DFT results

Within LAK ΔSCF on r2SCAN geometries, the nearest metal to an H on metal at an O vacancy holding two H (charge +2) in InGaZnO$_{4}$ (amorphous) (remark: not checked against measurements; a learned potential made the glass; some sites include a lasting rearrangement of the glass) is found to have a 1-sigma scatter of the Ga 2p core-electron binding energy shift (ΔCEBE) across 6 sites where the atom concerned is gallium of 0.20 eV and a 1-sigma scatter of the Zn 2p core-electron binding energy shift (ΔCEBE) across 5 sites where the atom concerned is zinc of 0.44 eV.